With HSE06 on r2SCAN geometries, we obtain for an O atom (bonded to 2 Ga and 1 Zn; 3.20 Å from the defect) at an O vacancy with one H 2.8 Å away (charge -1; as H on metal; the missing O was bonded to 3 Ga; the metals nearest to the vacant site are Ga at 1.5 Å, Ga at 1.6 Å, Ga at 2.5 Å, Zn at 3.3 Å and Zn at 3.7 Å) in amorphous Ga-Zn oxide (Ga:Zn = 1:2) (remark: such values missed their lab check; a learned potential made the glass; metals trap two of the electrons, and in HSE06 such forms are almost never as stable as charge +1) a ¹⁷O NMR quadrupolar coupling parameter C_Q of 6.04 MHz.

Calculations on an O atom (bonded to 4 Zn; 2.76 Å from the defect) at an O vacancy holding one H (charge -1; as H on metal; the missing O was bonded to 2 In and 2 Zn; nearest metals Zn at 1.8 Å, Zn at 2.0 Å, In at 2.3 Å, In at 2.7 Å and Zn at 3.4 Å) in amorphous In-Zn oxide (In:Zn = 1:5) with HSE06 on r2SCAN geometries (remark: such values missed their lab check; a learned potential made the glass; it may ionize in a larger cell; metals trap two of the electrons, and in HSE06 such forms are almost never as stable as charge +1) yield a ¹⁷O NMR quadrupolar coupling parameter C_Q of 3.04 MHz.

With LAK on r2SCAN geometries, we obtain for an O atom (bonded to 3 Ga; 3.52 Å from the defect) at an O vacancy holding two H (charge +2; as one H on metal and a hydroxyl; the missing O was bonded to 3 Ga; nearest metals Ga at 1.9 Å, Ga at 2.3 Å, Ga at 2.5 Å, Ga at 2.7 Å and Ga at 2.9 Å) in amorphous Ga2O3 (remark: such values missed their lab check; a learned potential made the glass) a ¹⁷O NMR quadrupolar coupling parameter C_Q of 4.37 MHz.

Calculations on an O atom (bonded to 3 In; 3.87 Å from the defect) at interstitial H (charge -1; as a hydroxyl; nearest metals In at 2.6 Å, In at 2.7 Å, In at 2.7 Å, In at 2.9 Å and In at 2.9 Å) in In2O3 in the amorphous phase with DFT (r2SCAN) (remark: such values missed their lab check; a learned potential made the glass; metals trap two of the electrons, and in HSE06 such forms are almost never as stable as charge +1; includes a lasting rearrangement of the glass) yield a ¹⁷O NMR quadrupolar coupling parameter C_Q of 4.82 MHz and a η (EFG) of 0.82.